| formula | symmetry | functional | formation energy [eV per atom] |
|---|---|---|---|
| AlGa3N3As | P3m1, no. 156 | DFT (r2SCAN) | -0.41 |